Calculated properties

According to MACE-MPA-0 (machine-learned potential), La2TeH4 in R-3m has a ΔEf of -0.94 eV atom⁻¹.